First-principles data

At the r2SCAN+rVV10 level, V_{Bi} (q = 0) in Bi2S3 (bismuth sulphide) [No. 166] (Bi-rich) shows a formation energy of 3.11 eV.
According to DFT (r2SCAN), the MnCo3B2(100) surface [No. 42] has a surface energy of 2.74 J/m2.
According to hybrid DFT (HSE06), Hg5Ga6O14 [No. 36] has a theoretical band gap of 1.54 eV.
At the DFT (r2SCAN) level, Nb2B3 [No. 63] shows a density of 7.18 g/cm³, an energy above competing phases of -7 meV/atom, a cohesive energy of 7.08 eV/atom and a states at Fermi level of 0.27 per eV per atom.
At the r2SCAN+rVV10 level, the Ta3Ru8Al3Sn2(0001) surface [No. 166] shows a surface energy of 2.50 J/m2.
According to r2SCAN+rVV10, the Sr16Ge3As2Te7(001) surface [No. 1] has a surface energy of 0.67 J/m2.
According to DFT (r2SCAN), NaMg2Ta3Re2 [No. 123] has a bulk modulus of 63 GPa.
At the DFT (r2SCAN) level, the B2AsP(11-21) surface [No. 156] (remark: may be polar) shows a surface energy of 1.64 J/m2.
According to r2SCANh, Ga23Sn6IrO48 [P1] has a volume of 11.5 Å³/atom.
According to DFT (r2SCAN), SrNb6O16 [No. 38] has a density of 5.04 g/cm³, an energy above competing phases of 19 meV/atom and a cohesive energy of 6.70 eV/atom.
At the hybrid DFT (HSE06) level, TiSi5N8 [No. 6] shows a magnetic moment of 0.00 μB/atom.
According to DFT (r2SCAN), Os2B [P63/mmc] has a theoretical band gap of 0.00 eV.